Calculated properties

Within HSE06 hybrid DFT, antimony on the gallium site (Sb(Ga)) in alpha-GaN (charge +1, spin 1/2, about C3v symmetry, nucleus: Ga with 4 N at 1.93 to 1.97 Å, 5.16 Å from the atom with the most spin, mean of 3 alike) (remark: the isotropic part lacks core polarization) is found to have an A_iso(⁶⁹Ga) of 1.87 MHz and a Ga-69 dipolar hyperfine constant A_dip (A∥ = A_iso + 2A_dip) of 2.34 MHz.